HISS+SOC predicts that cubic Hf1 Pt1 Ru1 Sc1 [F4̄3m] has an average DOS within approximately ±0.2 eV of the Fermi level of 0.569 states/eV per atom and a mean Fermi speed of 5.177 10⁵ m/s. SOGGA gives monoclinic Ba2 Br1 C1 I1 N2 [Cm] (at 3 GPa) an ε(0) of 8.2. PET-OMAD-S (machine-learned potential) gives trigonal As2 La1 Mg2 [P3̄m1] a compression modulus of 58 GPa. r²SCAN0 gives orthorhombic lead dioxide [Pnnm] (at 4.5 GPa) (remark: doubtful) a calculated minimum direct band gap of 1.553 eV. optB86b-vdW gives hexagonal Pt1 Zn3 [P6₃/mmc] a formation energy per atom of -0.35 eV/atom. r2SCAN predicts that orthorhombic Al3 As1 P2 [Imm2] (+0.8% biaxial strain in the (001) plane) has a lowest ω_opt(Γ) (< 0 if imaginary) of 121.4 1/cm, a lattice thermal conductivity (κxx + κyy + κzz)/3 at 300 K of 50.70 W/(m K) and a directionally averaged lattice thermal conductivity at 300 K without isotope scattering of 50.70 W/(m K). HSE06 gives monoclinic C1 Ge2 Si4 Sn1 [Cm] (-1.5% biaxial strain in the (001) plane) a calculated band-gap energy of 0.00 eV. LDA predicts that orthorhombic Ca3 Mg1 O4 [Cmmm] has a mean clamped-ion dielectric constant of 3.790 and a polarization-averaged long-wavelength refractive index of 1.947.